Calculated properties

F3Ga2 (C2/m) by PBEsol -> average volume per atom 14.2 A^3/atom
osmium tetroxide (OsO4) (I-42m), P = 1 GPa by HSE06+D3 -> electron effective mass m* 1.75 m₀
LaMg2Pt (Cmcm) by BEEF-vdW -> E_form -0.71 eV atom⁻¹
Pt2PbGa2 (P63/mmc) by r2SCAN -> computed energy band gap 0.00 eV